Calculated properties

HSE06+D3 predicts that C4H10N4Se2 [P-1] (at 4 GPa) has a mean electron effective mass of 2.03 m_e.
r²SCAN+rVV10 predicts that ScGe2BiTe5 [No. 156] (ε_biax = -1% in the (0001) plane) has a hole mass (harmonic mean over directions) of 0.212 m_e, an energy relative to the unstrained cell of 1.754 meV/atom and a mean in-plane stress, positive in tension of -0.904 GPa.
DFT (r2SCAN) predicts that Sc2InS [No. 160] has a formation energy of -1.29 eV/atom.
DFT (PBEsol) gives orthorhombic KCNS (+3% strain along [100], no Poisson relaxation) (remark: without LO-TO splitting) a highest zone-center phonon frequency of 2057 cm-1.
DFT-LDA gives V [Pm-3n] a density of states within about 0.2 eV of the Fermi level of 1.462 states/eV per atom.
r²SCAN+D3(BJ)-ATM predicts that C4H12F4O2Se2Sn2 [No. 2] (uniaxial [100] strain of -1.2%) has a calculated band gap of 4.01 eV.
MACE-MPA-0 (machine-learned potential) gives Sr2Si3O8 [No. 12] a volume of 11.7 Å³/atom.
BEEF-vdW gives A15 V3Pd (+1.2% shear, axes [110] and [001]) a density of states within about 0.2 eV of the Fermi level of 1.646 states/eV per atom.
PET-MAD-S 1.6 (machine-learned potential) predicts that Ba2Ga3Al4Ge [No. 115] (ε_biax = +3% in the (001) plane) has an energy relative to the unstrained cell of 11.45 meV/atom and a mean in-plane stress, positive in tension of 2.589 GPa.
DFT (PBEsol) predicts that Sc2YAlO6 [No. 148] has a volume of 11.7 Å³/atom.
hybrid DFT (HSE06) predicts that Na2UF6 [P321] has a formation energy of -3.58 eV/atom.
MVS gives Zr2Mn6B [Fm-3m] (spins up-up-down) (remark: doubtful) a net magnetic moment of 0.59 μB/atom.